Simulation summary

| Formula | Case | Theory | Remark | Result |
|---|---|---|---|---|
| the reaction NO* → N* + O* on Mo(110) | - | harmonic transition-state theory on optB88-vdW//rev-vdW-DF2 | the same calculation in rev-vdW-DF2 missed its lab check on barriers; no saddle was found on the path | log10(k_1/s⁻¹), forward step, T = 200 °C 13.0; log10(k_1/s⁻¹), forward step, T = 300 °C 13.1; log10(k_1/s⁻¹), forward step, T = 400 °C 13.1; log10(k_rev/s⁻¹) at 300 °C, per site at unit coverages -15.0 |
| surface reaction CH3C(C)CH3_ads → CH3C(C)CH2_ads + H_ads on single-crystal Ni(111) | - | harmonic transition-state theory on r2SCAN+rVV10//rev-vdW-DF2 | the same calculation in rev-vdW-DF2 missed its lab check on barriers | log10(k_1/s⁻¹), forward step, T = 200 °C 4.8; log10(k_1/s⁻¹), forward step, T = 300 °C 6.1; log10(k_1/s⁻¹), forward step, T = 400 °C 7.1; log10(k_rev/s⁻¹) at 300 °C, per site at unit coverages 5.9 |
| surface reaction CH3C(C)CHC(CH3)CHO* + O* ⟶ CH3C(C)CC(CH3)CHO* + OH* on the Ru(10-11) slab | - | harmonic transition-state theory on RPBE//rev-vdW-DF2 | - | log10 of the forward rate constant in s⁻¹ at 200 °C, per site at unit coverages -3.1; log10 of the forward rate constant in s⁻¹ at 300 °C, per site at unit coverages 0.0; log10 of the forward rate constant in s⁻¹ at 400 °C, per site at unit coverages 2.1; log10(k_rev/s⁻¹) at 300 °C, per site at unit coverages 2.3 |
| the reaction Ti(NH3)Cl2* → Ti(NH2)Cl2* + H* on N/Ti-terminated TiN(100) | - | harmonic transition-state theory on RPBE//rev-vdW-DF2 | - | log10(k_1/s⁻¹), forward step, T = 200 °C 3.8; log10(k_1/s⁻¹), forward step, T = 300 °C 5.2; log10(k_1/s⁻¹), forward step, T = 400 °C 6.2; log10(k_rev/s⁻¹) at 300 °C, per site at unit coverages 2.9 |
| Rh(acac)3* → Rh(acac)2* + acac* on H-precovered Rh(111) (5.1 H/nm²) | 1.57 nm² cell, acac: acetylacetonate | harmonic transition-state theory on r2SCAN+rVV10//rev-vdW-DF2 | the same calculation in rev-vdW-DF2 missed its lab check on clean surfaces' barriers; the energy of spin polarization is rev-vdW-DF2's; DFT didn't follow the whole path; the slab's lower magnetic state isn't used; may be too fast, as any rise to the separated fragments isn't counted | log10(k_1/s⁻¹), forward step, T = 200 °C 1.2; log10(k_1/s⁻¹), forward step, T = 300 °C 3.4; log10(k_1/s⁻¹), forward step, T = 400 °C 4.9 |
| the reaction Al(CH3)ClI* → Al(CH3)Cl* + I* on Al-terminated γ-TiAl(110) | - | harmonic transition-state theory on r2SCAN+rVV10//rev-vdW-DF2 | the same calculation in rev-vdW-DF2 missed its lab check on barriers; the slab's lower magnetic state isn't used | log10(k_1/s⁻¹), forward step, T = 200 °C 12.0; log10(k_1/s⁻¹), forward step, T = 300 °C 12.0; log10(k_1/s⁻¹), forward step, T = 400 °C 12.1; log10(k_rev/s⁻¹) at 300 °C, per site at unit coverages 11.9; log10 of the reactive sticking coefficient at 300 °C 0.0 |
| the reaction SiICH2CHCH2* → SiCH2CHCH2* + I* on Si-terminated IrSi(011) (axes b < a < c) | - | harmonic transition-state theory on optB88-vdW//rev-vdW-DF2 | the same calculation in rev-vdW-DF2 missed its lab check on barriers | log10(k_1/s⁻¹), forward step, T = 200 °C 7.2; log10(k_1/s⁻¹), forward step, T = 300 °C 8.1; log10(k_1/s⁻¹), forward step, T = 400 °C 8.8; log10(k_rev/s⁻¹) at 300 °C, per site at unit coverages 7.4 |
| surface reaction CH2CHO* + O* ⟶ CHCHO* + OH* on the W(110) slab | - | harmonic transition-state theory on r2SCAN+rVV10//rev-vdW-DF2 | the same calculation in rev-vdW-DF2 missed its lab check on barriers | log10 of the forward rate constant in s⁻¹ at 200 °C, per site at unit coverages -1.3; log10 of the forward rate constant in s⁻¹ at 300 °C, per site at unit coverages 1.2; log10 of the forward rate constant in s⁻¹ at 400 °C, per site at unit coverages 3.0; log10(k_rev/s⁻¹) at 300 °C, per site at unit coverages 7.0 |